amorphous In2O3, O atom (bonded to 3 In at 2.00 to 2.12 Å), defect-free, quenched sample 5 / LAK on r2SCAN geometries (remark: such values missed their lab check; a learned potential made the glass) / electric quadrupole coupling constant C_Q of the O-17 nucleus 5.35 MHz
YAG garnet, Ba substitutional on Y (BaY), growth conditions chosen to minimise the dopant's formation energy, chemical potentials of -5.18 eV (Ba) and -8.05 eV (Y) referenced to the elements / r2SCAN with HSE06 band edges + a polaron self-interaction correction (remark: not checked against measurements) / defect formation energy ΔH_D,q (q = 0, E_F = E_V) 3.41 eV
clean Co(0001), ordered monolayer of the carboxylic acid C13H23F3O2 (R-COOH → RCOO* + ½ H2, R = 12,12,12-trifluorododecyl), Γ = 4.76 molecules nm⁻², 1/cell / optB88-vdW on rev-vdW-DF2 geometries (remark: not checked against measurements) / monolayer formation energy per molecule from the uncoated substrate and the vapor (negative values favorable) -2.50 eV
metal-ferroelectric-metal stack of (111)-oriented Pca2_1 Hf₀.₅Zr₀.₅O₂ and Rh(111) electrodes at zero bias, 6 cation planes thick, ordered alloy, fcc Rh strained to fit the film, abrupt single-domain model, polarization counted from cubic fluorite, with 1/2 F added for each outermost cation at its top interface, polarized toward the top interface / PBEsol with a finer k-mesh on r2SCAN+rVV10 geometries (remark: not checked against measurements; the film became distorted at an interface; includes any change in the interface's reconstruction) / energy change from the stoichiometric interface (relative to F2 at 0 K, uncorrected) -3.00 eV per F added
the reaction SiH3Cl* → SiH3* + Cl* on Ni/Si-terminated NiSi(111) precovered with 6.9 Cl per nm², 1.16 nm² cell / rev-vdW-DF2 (remark: this method missed its lab check on clean surfaces' barriers; the surface itself rearranges; the layer rearranges into a higher form than its reference, and a lower one may exist; the clean surface was searched harder than the layer; DFT didn't follow the whole path; it binds differently on the clean surface) / coverage-induced shift of the transition-state energy from its clean-surface value, both relative to the gas phase 1.04 eV
gallium arsenide, Gd substitutional on Ga (GdGa), neutral charge state / PBEsol (partly with r2SCAN force constants) + T-matrix (remark: not checked against measurements; from a small supercell, whose images affect the defect strongly) / f_res,min from the phonon scattering phase shifts, sharp or broad resonance 1.1 THz
bare β-Ga2O3(010), etch step HBr(g) → Br (on 2 Ga) + H (on 1 O) (HBr splitting its H-Br bond, starting over Ga and O), 1.37 nm² cell / HSE06-D3(BJ)//r2SCAN+rVV10 (remark: not checked against measurements; the surface is metastable, as it has a lower form) / energy of reaction (infinitely separated reactants to product) -2.85 eV / energy change for the same dissociation from isolated reactants to the lowest-energy product found, in any bonding arrangement -2.97 eV
m-zirconia, Hf substitutional on Zr paired with a C substitutional on O (HfZr–CO), charge +4, at a 3-fold site of O, C1 symmetry, local vibrational mode: the 3rd highest of 3 / DFT-r2SCAN (remark: its lab check passed, but had no case like this; the structure may be metastable in r2SCAN; may lie within the host's longitudinal optical band) / harmonic wavenumber ν̃ 853 cm⁻¹ / ω_harm (¹²C → ¹³C at the defect's C) 848 cm⁻¹
the aqueous cleavage of the Sn-O bond of Sn(OH)3-OIn(OH)2(H2O) (a cluster model of an oxide of In, Ga, Zn or Sn, such as IGZO or ITO) by HCl, 3 further explicit waters, etchant at 1 mol/L, its parts already together, a path on which the metal first binds the new group / ωB97M-V/SMD//B3LYP-D4 (remark: this method missed its lab check; the change with temperature is unreliable; the metal has fewer neighbors than in many solids, so may react far more easily than its film; the metal may hold too few waters; ωB97M-V's barriers on metals are below measured ones; forms with a further bridge, which can be much lower, were left out) / Gibbs free energy of activation ΔG‡ at 80 °C for the greatest climb from the reactants or any previously reached minimum 51.0 kJ mol⁻¹ / common logarithm of the transition-state theory (TST) rate per bond per second with 1 molar pre-associated etchant at 80 °C 5.3
niobium (110) surface, bare before adsorption, with 6.5 × 10¹⁴ N atoms/cm² adsorbed, reaction NH3(g) → N(surface) + 3/2 H2(g), cell area 0.92 nm² / r2SCAN+rVV10 (remark: this method missed its lab check; a rebuilt layer, which a real surface needn't reach) / average reaction energy from zero to this coverage -1.95 eV
niobium arsenide in I4₁md, free-standing 4.12 nm thick (001) film, 28-atomic-layer slab with different top and bottom surfaces, top terminated by Nb, at 300 K, in-plane transport along the better-conducting <100> direction, site-projected within atomic spheres / DFT-r2SCAN (remark: magnetic here, unlike the bulk, perhaps spuriously; very sensitive to the Fermi level) / G_layer/G_total (ballistic, layer 13 from the top, Nb) 2.5 % / G_layer/G_total (ballistic, layer 14 from the top, As) 0.5 % / G_layer/G_total (ballistic, layer 15 from the top, Nb) 3.4 % / G_layer/G_total (ballistic, layer 16 from the top, As) 0.4 % / G_layer/G_total (ballistic, layer 17 from the top, Nb) 2.5 % / G_layer/G_total (ballistic, layer 18 from the top, As) 0.5 %
Ti atom occupying an Cu site in amorphous Cu₅₀Ta₅₀, avg. over sites / PBEsol on r2SCAN geometries (remark: not checked against measurements; a learned potential made the glass; only 1 site gave a value; sites were chosen for an easy hop of the host's atom) / E_b(solute–V_Cu), neighbouring pair, positive for attraction -0.14 eV
a free-standing (011) film of 8 cation layers cut from polar orthorhombic (Pca21) Hf0.5Zr0.5O2, polar axis c, Hf and Zr in alternate planes, with 1 × (O replaced by 2 F) on each face per 37 Å² cell, faces named by its polarization as cut / PBEsol on r2SCAN+rVV10 geometries (remark: not checked against measurements; the film left that phase as it relaxed, and what it became depends on the search; the bare film is only metastable) / oxygen-to-fluorine substitution energy of the bare film per O replaced by 2 F (reactant HF, byproduct H₂O, negative if favorable) -2.853 eV
wurtzite AlN in P63mc, Al on N's site, net spin 0 μB at charge +4 and 1 μB at charge +3 / DD-r2SCAN (remark: the same atoms are lower as another defect; one charge is never the lowest (negative U); an unsure charge correction; such values missed their lab check) / lattice relaxation energy in charge state +4, starting from the relaxed structure of charge state +3 1.53 eV / lattice relaxation energy in charge state +3, starting from the relaxed structure of charge state +4 1.20 eV
bare zinc-blende ZnS(110), surface Zn atom (bonded to 2 S, and to 2 Cl of the adsorbate; 0.3 Å below the adsorbate-free surface's top heavy atom) beside reacted SiCl4 (split into Cl3Si (on S and Zn) and Cl (on Zn)), coverage 0.82 per nm² / r2SCAN ΔSCF on r2SCAN+rVV10 geometries (remark: its lab check passed, but had no case like this; its calibration, in a metal, may not carry over; other products may be lower) / BE(Zn 2p3/2) relative to E_vac of the surface prior to adsorption (single-line experimental calibration) 1027.82 eV
interstitial O beneath the Si-terminated C49-TiSi₂(021) surface, axes a < c < b, the most weakly bound atom of an adsorbed layer of 9.8 O atoms/nm² (8 per cell), with the others left on the surface, most stable site 2.37 to 4.73 Å deep / rev-vdW-DF2 (remark: the real surface would probably be partly covered by its own adatoms; the layer reconstructs the surface, and other reconstructions may be lower; a whole plane shifted sideways, so it may depend on the slab's size) / Δz of O from the topmost clean-surface atoms (positive outward) -3.72 angstrom / shortest O–Si distance 1.69 angstrom / shortest O–Ti distance 1.99 angstrom / distance from O to its nearest O neighbor in the adlayer 4.49 angstrom / atoms-in-molecules (AIM) charge of oxygen -1.63 e